Sn$_2$TiO$_4$ (tin titanium oxide) in P4$_2$/mbc, no. 135, substitutional Lu impurity at the Ti site (Lu$_{Ti}$), 1 of 4 replaced; LAK (remark: doubtful: it includes the strain energy of another functional's geometry); substitution energy E$_{sub}$ 0.29 eV
LaPdGaN (lanthanum palladium gallium nitride) in P4/nmm, no. 129, neutral antisite Ga on the Pd sublattice (Ga$_{Pd}$), 32-atom simulation cell; r2SCAN+SOC; DOS within ~0.4 eV of E$_F$ 0.317 states/eV per atom